DFT results

We ran r²SCAN+rVV10 on the band of the rock of CH3 bonded to C (mixed with the rock of CH3 bonded to N; C-C stretch of CH3 bonded to C; the highest in wavenumber of 3 such; 2 modes per cell) at the reacting site after the step N-H* + Hf(NEtMe)4 → N-Hf(NEtMe)3* + HNEtMe on β-Si3N4(0001) (NH2: 6.0 nm⁻², NH: 6.0 nm⁻²) (slab model with a cell area of 1.5 nm²) (remark: such values missed their lab check in r2SCAN+rVV10; the product may have lower forms) and found that its harmonic frequency ω of the band's lowest-frequency mode is 1061 cm⁻¹ and its harmonic frequency ω of the band's highest-frequency mode is 1084 cm⁻¹.
When the band of the Ge-H stretch of GeH2 bonded to two Si (4 modes per cell) at the reacting site before the step H* + H* → H2(g) (with one atom from each of two neighbouring top atoms that aren't dimerised (GeH-H and GeH-H); each site atom also has an outer H) on Si(001)(2×1)-H (slab model with a cell area of 2.4 nm²) is calculated with r²SCAN+rVV10, the harmonic frequency ω of the band's lowest-frequency mode is 2082 cm⁻¹, the harmonic frequency ω of the band's highest-frequency mode is 2128 cm⁻¹, the harmonic IR band position for out-of-plane polarization is 2108 cm⁻¹ and the harmonic frequency ω as probed by a surface-parallel IR field is 2095 cm⁻¹.